Simulation summary

| crystal | space group | system | method | remark | result |
|---|---|---|---|---|---|
| Ag3Au3Sn2 | Pmn21 | 2 + 2 superlattice | PBEsol | doubtful | density of states within about 0.4 eV of the Fermi level 0.274 states/eV per atom |
| Ga2SbAs | P3m1 | 1 + 1 superlattice | r2SCAN | - | density of states within about 0.4 eV of the Fermi level 0.035 states/eV per atom |
| CrTi2HfC2N2 | Cm | 2 + 2 superlattice | PBEsol | - | density of states within about 0.4 eV of the Fermi level 0.354 states/eV per atom; spin polarisation near the Fermi level 5.08 %; largest spin moment on one atom 1.880 μB |
| orthorhombic TaNi | Pmma, #51 | - | PBEsol | - | density of states within about 0.4 eV of the Fermi level 0.961 states/eV per atom; highest zone-centre vibration of the computed cell 226.7 cm⁻¹ |
| orthorhombic CuNiO2 | Pmmm, #47 | (3+3) SL | PBEsol+U | - | density of states within about 0.4 eV of the Fermi level 0.303 states/eV per atom |
| AgCu2 | Cmcm | - | PBEsol+SOC | - | density of states within about 0.4 eV of the Fermi level 0.305 states/eV per atom |
| orthorhombic Ge2AsP | Amm2, #38 | (3+3) SL | HSE06 | doubtful: the k-mesh, or the interpolation on it, may be too coarse | density of states within about 0.4 eV of the Fermi level 0.179 states/eV per atom |
| β-Ti3Au | - | - | r2SCAN | - | density of states within about 0.4 eV of the Fermi level 0.994 states/eV per atom |
| orthorhombic Ag2Ga | Cmcm, #63 | - | r2SCAN+SOC | - | density of states within about 0.4 eV of the Fermi level 0.270 states/eV per atom |
| tetragonal HfTiInGa | P4mm, #99 | - | HSE12s+SOC | - | density of states within about 0.4 eV of the Fermi level 0.520 states/eV per atom |
| tetragonal Rb2TiCl5 | P4/mmm, #123 | - | r2SCAN | - | density of states within about 0.4 eV of the Fermi level 0.275 states/eV per atom; spin polarisation near the Fermi level 99.99 %; largest spin moment on one atom 0.875 μB |
| orthorhombic Mo2RuPtSi2 | Pmc21, #26 | (1+1) SL | WC | - | density of states within about 0.4 eV of the Fermi level 0.742 states/eV per atom |
| Pd2AgHg | P4/mmm | - | HSE06 | - | density of states within about 0.4 eV of the Fermi level 0.205 states/eV per atom |
| orthorhombic ScCo2AlGa | Cmmm, #65 | (1+1) SL | WC | - | density of states within about 0.4 eV of the Fermi level 0.712 states/eV per atom |
| tetragonal Ir2Co2SiGe | P4/nmm, #129 | (2+2) SL | PBEsol | - | density of states within about 0.4 eV of the Fermi level 1.167 states/eV per atom; spin polarisation near the Fermi level -12.91 %; largest spin moment on one atom 0.551 μB |
| hexagonal Na2NiCuAs2 | P-6m2, #187 | - | r2SCAN | - | density of states within about 0.4 eV of the Fermi level 0.583 states/eV per atom; shear modulus (Hill average) 23.29 GPa; Young's modulus (Hill average) 60.43 GPa; elastic constant C11 138.5 GPa; elastic constant C12 83.01 GPa; elastic constant C13 16.93 GPa |
| MoCo4Pt | F-43m | - | r2SCAN+rVV10 | doubtful | density of states within about 0.4 eV of the Fermi level 1.072 states/eV per atom; spin polarisation near the Fermi level -48.82 %; largest spin moment on one atom 1.891 μB |
| rhombohedral Ca2La2Zn2Al | R-3m, #166 | (2+2) SL | PBEsol | - | density of states within about 0.4 eV of the Fermi level 1.029 states/eV per atom |
| tetragonal TaNbFe4Pt2 | P4/mmm, #123 | (1+1) SL | r2SCAN | - | density of states within about 0.4 eV of the Fermi level 0.536 states/eV per atom; spin polarisation near the Fermi level -72.46 %; largest spin moment on one atom 2.050 μB |
| orthorhombic Mo2RhCu5 | Amm2, #38 | - | HSE03 | - | density of states within about 0.4 eV of the Fermi level 0.586 states/eV per atom |
| orthorhombic NiRuAl3 | Cmmm, #65 | (1+1) SL | BEEF-vdW | - | density of states within about 0.4 eV of the Fermi level 0.467 states/eV per atom |
| orthorhombic FeNi4Pt | Amm2, #38 | - | GAM | - | density of states within about 0.4 eV of the Fermi level 0.933 states/eV per atom; spin polarisation near the Fermi level -64.82 %; largest spin moment on one atom 3.076 μB |
| trigonal InCu5 | P-3m1, #164 | - | LDA | - | density of states within about 0.4 eV of the Fermi level 0.306 states/eV per atom |
| tetragonal Ca2SnPbAsP | P4mm, #99 | (1+1) SL | mBEEF | - | density of states within about 0.4 eV of the Fermi level 0.220 states/eV per atom |
| Au2InSn | P-6m2 | 1 + 1 superlattice | r2SCAN | - | density of states within about 0.4 eV of the Fermi level 0.312 states/eV per atom; shear modulus (Hill average) 22.69 GPa; Young's modulus (Hill average) 62.68 GPa; Poisson's ratio (Hill average) 0.381; longitudinal speed of sound in a polycrystal 3.190 km/s; transverse speed of sound in a polycrystal 1.399 km/s |
| monoclinic SrCaIr2O6 | C2/m, #12 | (2+2) SL | PBEsol+SOC | - | density of states within about 0.4 eV of the Fermi level 0.475 states/eV per atom; largest spin moment on one atom 0.056 μB; largest orbital moment on one atom, in size 0.003 μB |
| orthorhombic IrGe | Pnma, #62 | - | HSE06 | - | density of states within about 0.4 eV of the Fermi level 0.380 states/eV per atom |
| triclinic Zn2SnPbPBi2Sb | P1, #1 | (1+1) SL | PBEsol | - | density of states within about 0.4 eV of the Fermi level 0.182 states/eV per atom |
| hexagonal WNbSe4 | P-6m2, #187 | - | PBEsol | - | density of states within about 0.4 eV of the Fermi level 0.418 states/eV per atom |
| TaNbNi3 | P21/m | 2 + 2 superlattice | r2SCAN | - | density of states within about 0.4 eV of the Fermi level 0.535 states/eV per atom |
| Nb2Pd3Pt3 | Pmmn | 2 + 2 superlattice | PBEsol | - | density of states within about 0.4 eV of the Fermi level 0.523 states/eV per atom |
| tetragonal ZrPdCuIn | P42/mmc, #131 | - | optPBE-vdW | - | density of states within about 0.4 eV of the Fermi level 0.458 states/eV per atom |